Calculated properties

When CuNb2Sb3 in P-4m2 is calculated with DFT-HSE06, the volume is 20 Å3/atom.
We ran DFT (LDA) on Cu2CrS4 in P-42m (+1% biaxial strain in the (001) plane) (remark: without LO-TO splitting) and found that its ω_max(Γ) is 492 1/cm.